Q: What does RPBE//rev-vdW-DF2 give for the dissociation step cyclo[C(CH2CH3)(SiCl3)CHCHCHCH]_ads → CpEt_ads + SiCl3_ads on the NiSi(111) slab with Ni and Si in its terminating layer (remark: not checked against measurements)?
A: The Δ_rE for separately adsorbed species is -1.25 eV.